Ru₂ZrSn (Fm3̄m, #225) / PBE / bulk modulus: 193 GPa